First-principles data

formula & space group & system & method & remark & result & measured \\
\hline
trigonal MgCdZn2S4 & P3m1 & neutral F_i center, biaxially strained by +1.5% in the (0001) plane, supercell of 32 atoms, pure-element chemical potentials & SevenNet-0+D3(BJ) (machine-learned potential) & - & formation energy -2.50 eV & - \\
NbSiC2 & - & (11-20)-oriented slab, approximately 8 Å thick, with Ti on the outermost Nb sites & GGA-PBEsol & - & density of states at the Fermi energy 0.447 states/eV per atom & - \\
orthorhombic V2SnMoO8 & Immm & - & LAK & doubtful: it includes the strain energy of another functional's geometry & E_form -2.40 eV per atom & - \\
B2NP & R3m & - & PET-OMAD-S (machine-learned potential) & - & mean atomic volume 8.7 Å3/atom & - \\
orthorhombic NaLaNi2O4(010) surface & Amm2 & 3.6 Å slab & GGA-PBE & - & nearest-neighbor distance averaged over all atoms 1.970 Å; slab thickness d between the centres of the outermost atoms 5.203 Å; shortest nearest-neighbor distance 1.850 Å & - \\
tetragonal Ba2TiSnO6 & P4mm & - & MACE-MPA-0 (machine-learned potential) & - & mean atomic volume 14.0 Å3/atom & - \\
orthorhombic FeNiB2(010) surface & Amm2 & 7.3 Å slab & GGA-PBE & - & net magnetization 0.34 μB/atom & - \\
orthorhombic In2PBr & Pmn21 & - & PBE+D3(BJ) & - & B0 18 GPa & - \\
tetragonal CaPd2Ge2(100) surface & I4/mmm & 6.4 Å slab & LDA & - & DOS within ~0.2 eV of EF 0.549 states/eV per atom & - \\
cubic ordered HgTe0.25S0.75 & P-43m & - & r²SCAN & - & E_form -0.20 eV per atom & - \\
CsCl-type VFe(110) surface & - & 12.0 Å slab & GGA-PBEsol & - & specific surface energy 2.64 J m-2 & - \\
trigonal ordered InAs0.5Sb0.5 & P3m1 & neutral Va_In center (next to 1 As and 3 Sb), 36 atoms per supercell, pure elements as reference & GGA-PBEsol & doubtful & formation energy 1.83 eV & - \\
fcc titanium & - & - & r²SCAN & - & length of lattice vector a 4.111 Å & Ti (fcc, Fm-3m): a = 4.02 Å (film, nanostructure, nanocrystalline, initial growth stage, ion-beam sputtered) \\
tetragonal Fe3Ni2(110) surface & I4/mmm & 3.5 Å slab & r²SCAN & - & net magnetization 2.14 μB/atom & - \\
trigonal BaSrMnSnO6 & P3m1 & - & HSE & doubtful: the k-points may have missed a band edge, or a crossing of bands & calculated electronic band gap 3.82 eV & - \\
beta-Si3N4 & P63/m & V substituting for Si, 1 in 12 & GGA-PBEsol & - & length of lattice vector a 7.678 Å; unit cell dimension c 2.937 Å; mean distance between the dopant and its 4 nearest neighbours 1.845 Å; volume change per atom 1.924 % & - \\